First-principles data

With SevenNet-l3i5 (machine-learned potential), we obtain for HfSiO4 (I41/amd) a lowest zone-center optical phonon frequency (negative if imaginary) of 137.9 1/cm.
Calculations on tetragonal Mo2CaSrO8 (No. 82) with DFT-PBEsol yield a static ε_r of 11.2.
Calculations on trigonal Ga6N5As (No. 157) with DFT (LDA) yield a cell volume per atom of 12.6 A^3/atom.
In the lab, C (Fd-3m) shows a bulk modulus of 444 GPa (diamond, 298 K, isothermal, Reuss, from equation of state). With PET-OMAD-S (machine-learned potential), we obtain for cubic diamond (C) a compression modulus of 424 GPa.
With DFT-HSE06, we obtain for trigonal SnSi6C (No. 156) a compression modulus of 94 GPa.
With DFT-r2SCAN, we obtain for monoclinic SnLi2MgSSe3 (No. 8) an average nearest-neighbor distance at the 4-coordinate Li site of 2.509 angstrom.
Calculations on Bi2Ga2STe5 (R3m) with r²SCAN+rVV10 yield a ρ of 6.883 g/cm^3, a mean distance to the closest neighbouring atom of 2.854 angstrom, a unit-cell parameter a of 4.135 angstrom, a lattice parameter c of 60.00 angstrom and an average nearest-neighbor distance at the 6-coordinate Ga site of 2.881 angstrom.
Calculations on tetragonal scheelite VBiO4 (uniaxial [001] strain of +1%) with RS-DDH yield a computed minimum direct energy gap of 3.470 eV.
With DFT-r2SCAN, we obtain for tetragonal ZrHfN2O (No. 107) (uniaxial [110] strain of +1.5%) an elastic strain energy of 2.845 meV atom⁻¹ and a σ_uniaxial (tensile > 0) of 3.609 GPa.
With DFT-HSE06, we obtain for hexagonal IrRuNb (No. 194) an electronic density of states near the Fermi level (within about 0.2 eV) of 0.405 states/eV per atom.
Calculations on LaSnSiSb (Pmmm) with DFT-PBEsol (remark: doubtful) yield an electronic density of states near the Fermi level (within about 0.4 eV) of 0.587 states/eV per atom.
Calculations on tetragonal Al2AuAgLa8 (No. 139) with DFT-PBEsol yield an E_f of -0.26 eV per atom.